Ba3Ru2O7 (I4/mmm), neutral Ru vacancy, 24-atom cell, from the pure elements | r²SCAN | defect formation energy: 3.42 eV